transition-state theory on RPBE with r2SCAN+rVV10's prefactor gives one Ni adatom on strained Au(111) (εxx = εyy = +3%) (remark: not checked against measurements; functionals disagree on its spin) a rate per path of hopping in the easiest direction (25 °C) of 5.4e+10 s⁻¹ and a rate per path of hopping in the easiest direction (100 °C) of 1.3e+11 s⁻¹. transition-state theory on PBEsol with r2SCAN+rVV10's prefactor predicts that a single Rh adatom on Mo(211) (remark: the same calculation in r2SCAN+rVV10 missed its lab check on barriers) has a rate per path of hopping in the easiest direction (25 °C) of 55000 s⁻¹, a rate per path of hopping in the easiest direction (100 °C) of 1.8e+06 s⁻¹, a rate per path of hopping in the easiest direction (250 °C) of 9.8e+07 s⁻¹ and a rate per path of hopping in the easiest direction (400 °C) of 8.9e+08 s⁻¹.